According to PBEsol, a neutral Hf interstitial in HfCuTlSe3 (No. 63) (36-atom cell, from the pure elements) has a formation energy of 1.32 eV.
At the PBEsol level, a neutral Sb vacancy (site 7 of 7) in InGa6Sb7 (Cm) (42-atom cell, from the pure elements) (remark: doubtful: it relaxed to a cell whose proportions differ from the given one's by over 8%) shows a formation energy of 2.61 eV.
At the PET-OMAD-S (machine-learned potential) level, a neutral Sb vacancy defect in AgAuSb (No. 216) (24-atom cell, from the pure elements) shows a formation energy of 1.84 eV.
At the r2SCAN level, neutral S on the Te site (site 1 of 6) in Zn2Cd5STe6 (No. 1) (28-atom cell, from the pure elements) shows a formation energy of -0.46 eV.
According to r2SCAN+D4, a neutral Zn-on-Te antisite (next to 1 Be and 3 Zn) in BeZnTe2 (P3m1) (36-atom cell, from the pure elements) has a formation energy of 3.69 eV.
At the SevenNet-l3i5 (machine-learned potential) level, a neutral Ca vacancy defect (site 1 of 2) in LaMg4Ca3 (No. 123) (32-atom cell, from the pure elements) shows a formation energy of 1.08 eV.
According to r2SCAN+SOC, neutral Sn on the Si site (site 3 of 6) in Si3Ge2Sn (No. 6) (24-atom cell, from the pure elements) (remark: doubtful: it includes the strain energy of another functional's geometry) has a formation energy of 0.25 eV.
According to optB88-vdW, a neutral H vacancy defect in RbCsHCl (No. 160) (28-atom cell, from the pure elements) (remark: doubtful: it includes the strain energy of another functional's geometry) has a formation energy of 1.61 eV.
At the r2SCAN+SOC level, the neutral H interstitial in W7V (No. 123) (32-atom cell, V-rich) (remark: doubtful: it includes the strain energy of another functional's geometry) shows a formation energy of 0.54 eV.
According to OFR2, a neutral Fe vacancy defect (site 2 of 2) in GaFe6Ge (No. 187) (24-atom cell, from the pure elements) (remark: doubtful: it includes the strain energy of another functional's geometry) has a formation energy of 1.25 eV.
According to r2SCAN+D3(BJ)-ATM+SOC, neutral Ba on the Ca site in ZnCaBaTe3 (No. 63) (36-atom cell, from the pure elements) (remark: doubtful: it includes the strain energy of another functional's geometry) has a formation energy of 0.02 eV.
According to LDA, a neutral Hf vacancy in Hf2Pt2InBi (I-42d) (24-atom cell, from the pure elements) (remark: doubtful: it includes the strain energy of another functional's geometry) has a formation energy of 3.69 eV.
According to PBEsol, neutral Bi on the Sc site in BiIrSc2O8 (No. 65) (24-atom cell, from the pure elements) (remark: not the ground state; doubtful) has a formation energy of 6.45 eV.
At the PET-MAD-S 1.6 (machine-learned potential) level, a neutral La-on-Al antisite (site 1 of 3) in La2Ag3CuAl4 (P-4m2) (40-atom cell, from the pure elements) shows a formation energy of 1.54 eV.
At the MACE-MPA-0 (machine-learned potential) level, a neutral Cr vacancy defect (12-fold site) in Cr2Mo (No. 194) (36-atom cell, Cr-rich) shows a formation energy of 1.94 eV.
At the HSE06 level, a neutral Sn vacancy in In3Sn (P4/mmm) (32-atom cell, In-rich) (remark: doubtful: it includes the strain energy of another functional's geometry) shows a formation energy of 0.32 eV.
At the r2SCAN+SOC level, a neutral As-on-Al antisite (4-fold site) in In3AlN2As2 (Pm) (32-atom cell, from the pure elements) (remark: doubtful: it includes the strain energy of another functional's geometry) shows a formation energy of 2.44 eV.
At the r2SCAN+SOC level, a neutral Hf vacancy defect (site 3 of 3) in MoHf5N6 (No. 187) (48-atom cell, from the pure elements) (remark: doubtful: it includes the strain energy of another functional's geometry) shows a formation energy of 1.82 eV.
According to PBEsol, a neutral Nb vacancy defect in Ti3NbSi3Ge (No. 6) (32-atom cell, from the pure elements) (remark: doubtful: the cell, or its vacuum, may be too small for this result) has a formation energy of 1.48 eV.
At the rVV10 level, the neutral O interstitial in PtSn2TiSe8 (No. 156) (36-atom cell, from the pure elements) shows a formation energy of -0.72 eV.
At the MACE-MPA-0 (machine-learned potential) level, a neutral Zn vacancy defect in ZnCd3Se3Te (No. 25) (32-atom cell, from the pure elements) shows a formation energy of 1.63 eV.
At the HSE06 level, a neutral Cu vacancy in Sr3Cu2Sn7 (P2/m) (24-atom cell, from the pure elements) (remark: doubtful: it includes the strain energy of another functional's geometry) shows a formation energy of 0.44 eV.
At the PET-OMat-S (machine-learned potential) level, a neutral H vacancy defect (12-fold site) in PtSr2H4 (No. 139) (35-atom cell, from the pure elements) shows a formation energy of 0.02 eV.
At the SevenNet-0 (machine-learned potential) level, a neutral Ga vacancy (site 3 of 6) in Ga6AlP6As (R3m) (42-atom cell, from the pure elements) shows a formation energy of 2.82 eV.